We ran r2SCAN+SOC on the (100) surface of BaMgAuGa2 [Imm2] (6.7 Å film) and found that its work function Φ is 3.2 eV.